According to r2SCAN+rVV10, triclinic CaMg(HAsO4)2·2H2O in P-1 has a formation energy of -1.71 eV/atom. At the r2SCAN meta-GGA level, Ir3PdSn4 in P2/m shows a CIELAB lightness L* of 79, an a* (CIELAB colour) of 0.00, a b* of 6 and a C*_ab of 6.